Formula  Space group  System  Theory  Remark  Result
wurtzite ZnO with Na on 8.33% of the cation sites and Ga on 8.33% of the cation sites  -  stress-free, one quasi-random Zn40Na4Ga4O48 cell  DFT-HSE06  the same calculation in r2SCAN+rVV10 missed its lab check  high-frequency dielectric constant perpendicular to the c axis 3.60; high-frequency dielectric constant parallel to the c axis 3.65
Cu substituting for Sc at the Σ3 (112)[1-10] symmetric tilt grain boundary in L1_2 Al3Sc  -  Γ = 1/1.64 atoms/nm²  RPBE  not checked against measurements; the cut leaves faces that lie above the crystal's plain ones  Rice-Wang ΔW_sep per solute, most favorable free-surface site on either side of the fracture (< 0 embrittling) -0.75 eV
a-MgSiO3  -  reaction Si-O + H2O → Si-OH + H-O of one molecule with one Si-O bond, at a single typical bond 1.61 Å long, where the attacked silicon has 4 Si–O bonds and the leaving oxygen has 1 O–Si and 3 O–Mg bonds, the reacting one at 82°, 99° and 113° to the others  rev-vdW-DF2 on r2SCAN+rVV10 geometries  barely checked against measurements; a learned potential made the glass; other bonds change too; probably about 0.2 eV too low, to judge by coupled cluster on molecules; the search is unsure in glasses with a metal; includes the molecule's move from another atom, where it may react more easily; the attacked bond doesn't fully break  activation energy E_a from the lowest-energy pre-reaction state at the bond 1.21 eV
a single Mo adatom on two layers of pseudomorphic Co on Cu(111)  -  -  DFT-PBEsol  the added element's arrangement is assumed  minimum adatom–Co distance at the TS of the lowest-barrier hop 2.15 angstrom; height above the topmost atom of the clean surface at the saddle point of the lowest-barrier hop 1.53 angstrom; Bader charge at the transition state of the lowest-barrier hop 0.41 e; adatom spin moment magnitude (Hirshfeld) at the lowest-barrier hopping saddle point 0.79 μ_B
gaseous RuBr⁻  -  quintet, anion of: ruthenium monobromide  ωB97X-D3(BJ)  -  interatomic distance d(Ru-Br) 2.524 angstrom
TiTaN2  I41/amd  Al on N's site, an ordered alloy  PBEsol on r2SCAN geometries  not checked against measurements  E_sol(Al) vs. bulk Al and N2 8.52 eV
HfO2(-111) (monoclinic, hydroxylated, 2.3 terminal OH nm⁻² + 2.3 bridging OH nm⁻²)  -  Hf atom (in Cl2HHfO; bonded to O and 2 Cl, and to 3 O of the surface) of the adsorbed product of the step O-HfCl3* + H2O → O-HfCl2(OH)* + HCl (earlier: HfCl4 binds at O-H and loses Cl as HCl), 0.76 nm⁻² coverage  HSE06 ΔSCF on r2SCAN+rVV10 geometries  not checked against measurements; the product may have lower forms; less sure for a transition metal in a compound  Hf 4f7/2 binding energy shift relative to Hf bonded to 4 Cl in gas-phase HfCl4 -2.40 eV
Rh  Fm-3m  Cl migration by the interstitial mechanism, under 1 bar each of HCl and H2, as if the solution stayed dilute and no compound formed  r2SCAN + harmonic transition-state theory  not checked against measurements; the small cell strains the interstitial, raising its energy; the small cell strains the saddle, raising its energy  log10 permeability in atoms/(m·s) at 100 °C -85.3; log10 permeability in atoms/(m·s) at 400 °C -39.7; log10 permeability in atoms/(m·s) at 800 °C -18.4